First-principles data

* low-density amorphous InGaZnO₄ (4.75 g/cm³), O atom (bonded to 4 Zn; 3.39 Å from the defect) at an O vacancy (charge 0; the missing O was bonded to 1 In and 3 Zn; nearest metals Zn at 1.6 Å, In at 1.6 Å, Zn at 2.3 Å, Zn at 3.0 Å and Zn at 3.1 Å): LAK on r²SCAN geometries (remark: such values missed their lab check; a learned potential made the glass; includes a lasting rearrangement of the glass) nuclear quadrupole coupling constant C_Q of ¹⁷O -2.17 MHz
* gaseous GaCpMe, name: (cyclopentadienyl)(methyl)gallium: ωB97M-V//ωB97X-D3(BJ) E(cation//cation) − E(cation//neutral) -1.62 eV, anion energy change on relaxation from the neutral geometry (with rearrangement) -0.80 eV
* 2H-MoTe2 (P63/mmc), W on Mo's site, with the pure elements as reservoirs: hybrid DFT (HSE06) (remark: a hybrid suits this metal reservoir poorly; not checked against measurements) ΔHf (EF = E_VBM + Eg/2) 0.60 eV, favored charge state for the Fermi level at the gap center 0.00 e, formation energy (charge 0, Fermi level at VBM) 0.60 eV
* non-crystalline Al₂O₃ with 7.2 surface OH groups per square nanometer, tricarbonyl(cycloheptatriene)molybdenum adsorbed on a full inhibitor layer of aniline (bound by aniline + OH* → C6H6N* + H2O; 4.5 per nm²), less one molecule per cell,, simulation cell cross-section 1.11 nm²: r²SCAN+rVV10 (remark: one patch of a glass that a learned potential made; the slab has a lower form) d(Mo_mol···H_inh), shortest 3.15 Å, Δz of the precursor's Mo from the undisturbed layer's top heavy atom, positive above it 2.7 Å, net Bader charge of the adsorbed molecule -0.01 e
* formation of the NH₂⁺/Br⁻ ion pair in electron collisions with free NH₂Br molecules: CCSD(T)//ωB97X-D3(BJ) (remark: not checked against measurements) reaction threshold energy from thermochemistry at 0 K 9.97 eV
* gaseous NbO(OH)3⁺, doublet, cation of: trihydroxooxoniobium: ωB97X-D3(BJ) minimum Hirshfeld spin population on an OH ligand -0.01, max Hirshfeld ρ_spin (one OH ligand) 0.04
* reaction Mo(Cp)* → Mo* + (Cp)* on Si-terminated tetragonal MoSi2(112): harmonic transition-state theory on RPBE//rev-vdW-DF2 (remark: the surface itself rearranges; a much lower path may exist) common logarithm of the rate constant of the back reaction in s⁻¹ per site, at 300 °C and unit coverages 8.4
* 2×1-reconstructed Si(001) with rebonded SB steps, otherwise H-terminated, reaction Si3H8(g) → SiH(SiH3)2* + H* (dissociative adsorption) at the two atoms of the upper terrace's last dimer (bare Si and bare Si), periodic surface cell, 4.73 nm²: RPBE//r²SCAN+rVV10 (remark: not checked against measurements) pre-reaction adsorption energy, negative when bound 0.34 eV, reaction energy relative to the separated reactants -1.68 eV
* gaseous Ru(allyl)I, name: (allyl)iodoruthenium: ωB97M-V//ωB97X-D3(BJ) (remark: the singlet is spin-contaminated, so the true gap is probably about twice this) ΔE_elec(singlet − triplet) 0.34 eV
* Mg₃Ir (P6₃/mmc), r2SCAN lattice parameters and atomic positions: PBEsol + Boltzmann transport with a constant relaxation time (remark: the same calculation in r2SCAN missed its lab check on Hall coefficients for a constant mean free path) weak-field ordinary Hall coefficient at 295 K with the magnetic field along the a axis 2.05 ×10⁻¹⁰ m³/C, ordinary Hall coefficient R0 in the low-field limit (T = 295 K, H ∥ c, negative for electrons) 4.11 ×10⁻¹⁰ m³/C, direction-averaged initial slope dρ_H/dB of the ordinary Hall resistivity at 295 K (negative if electron-like) 2.74 ×10⁻¹⁰ m³/C
* one K atom on a free-standing trigonal-prismatic (1H) WSe₂ monolayer lacking one Se atom in the upper face and the Se atom directly beneath it: RPBE on r²SCAN+rVV10 geometries (remark: the same calculation in r2SCAN+rVV10 missed its lab check) binding strength at the deepest site, measured from the isolated atom (positive if bound) 1.66 eV, relative energy of the deepest site (zero: adatom on pristine sheet) -1.19 eV
* indium monophosphide (F4̄3m), Mn_In at the (110) APB, after shear displacement parallel to the boundary plane, starting from the ideal structure, defect charge q = -1: HSE06 on r²SCAN geometries (remark: not checked against measurements) segregation energy at the site closest to the fault plane (negative = bound) 0.400 eV, segregation energy at the lowest-energy site near the fault (negative = bound) -0.060 eV
* free pair of neutral chromium and palladium atoms, lowest-lying state found, central collision (b = 0), energy in the centre-of-mass frame: scalar-relativistic ωB97M-V (remark: not checked against measurements) apsis of the collision at 1 eV 1.844 Å, apsis of the collision at 3 eV 1.717 Å, apsis of the collision at 10 eV 1.517 Å, apsis of the collision at 30 eV 1.283 Å, apsis of the collision at 100 eV 1.030 Å, apsis of the collision at 300 eV 0.809 Å
* cobalt metal (Fm3̄m), bound vacancy–nitrogen pair, FM order, CN(N–Co) = 5, incl. E_f(vacancy), N₂(g) reference: PBEsol on rescaled RPBE geometries (remark: not checked against measurements) solution energy without ZPE correction 1.30 eV, energy of solution E_sol corrected for zero-point vibrations using RPBE frequencies 1.33 eV
* monoclinic (P21/c) ZrO2 with Si on 18.8% of the cation sites, stress-free, one quasi-random Zr26Si6O64 cell: r²SCAN+rVV10 (remark: not checked against measurements; the monoclinic phase is strongly distorted; a more distorted form of the stress-free monoclinic phase is lower) Hill bulk modulus, BH 174 GPa, arithmetic mean of the Voigt and Reuss shear moduli 72 GPa
* bare Si(100), with buckled dimers (p(2×2)) versus dried amorphous SiO2, with strained, exposed Si and 1.4 free OH per nm², initial uptake of methylsilane with no inhibitor, p_precursor = 10 Pa: transition-state theory on optB88-vdW//r²SCAN+rVV10 (no better than guessing on published processes) (remark: r2SCAN+rVV10 missed its lab check on sticking probabilities; first steps on ideal surfaces, not a film's selectivity; one patch of a glass that a learned potential made; the limits are for a further step that takes 1 s or no time; the slab has a lower form; this approach missed its lab check on selectivity; uptake on bare Si may be too low) decadic logarithm of the uptake rate on bare Si normalized to that on dried SiO₂ (lower limit, 400 °C) 1.3, decadic logarithm of the uptake rate on bare Si normalized to that on dried SiO₂ (lower limit, 500 °C) 1.1, decadic logarithm of the uptake rate on bare Si normalized to that on dried SiO₂ (lower limit, 600 °C) 0.0, upper limit of log10(uptake rate on bare Si / uptake rate on dried SiO₂) at 400 °C 2.5, upper limit of log10(uptake rate on bare Si / uptake rate on dried SiO₂) at 500 °C 3.8, upper limit of log10(uptake rate on bare Si / uptake rate on dried SiO₂) at 600 °C 5.1